MgCdZn2S3Se (Cm); PET-OMAD-S (machine-learned potential); E_f: -0.87 eV atom⁻¹
In2PtAg (P4/mmm); hybrid DFT (HSE06) (remark: doubtful); average Fermi velocity: 10.60 10⁵ m/s